Computed values

[r2SCAN+U] monoclinic Y₂NiPdO₆ in P2₁/c, monoclinic, calculated at 300 K: lattice thermal conductivity κ_L = 5.5 W/m·K, lattice thermal conductivity without isotope scattering = 5.5 W/m·K, κ_L at 100 nm grain size = 3.9 W/m·K, lattice thermal diffusivity = 1.9 mm²/s, constant-volume volumetric heat capacity ρc_v = 2.87 MJ/(m³ K), heat-capacity-weighted anharmonic linewidth-to-frequency ratio in percent = 1.9